Calculated properties

At the DFT-PBEsol level, CaIrRuGe2 (I-4m2) shows a volume of 18 Å³ per atom.